Computed values

ScCu4Cd (F-43m, cubic); DFT (LDA); volume per atom 13.5 Å3/atom
TiGaCl6 (R-3, rhombohedral); DFT-HSE06; incompressibility 26 GPa
SnZn4S3Se2 (Imm2); DFT-PBEsol (remark: doubtful); electron effective mass 1.38 mₑ
Cu3GaS6 (Cmmm, orthorhombic); MS-B86bl (remark: doubtful: it relaxed to a cell whose proportions differ from the given one's by over 8%); average DOS within approximately ±0.2 eV of the Fermi level 0.575 states/eV per atom
Hf3GeC2 (P63/mmc, hexagonal); PET-MAD-S 1.6 (machine-learned potential) (remark: without LO-TO splitting); highest Γ-point phonon frequency 617 cm⁻¹
Au2Ga2C3 (R3m); DFT-PBEsol; ΔHf 1.10 eV/atom
Mn2Rh3As (P-3m1); TM; volume per atom 13.8 Å3/atom
Na2HgSnS2Te2 (Fmm2), +1.5% uniaxial strain along [001]; DFT (LDA); average DOS within approximately ±0.2 eV of the Fermi level 0.101 states/eV per atom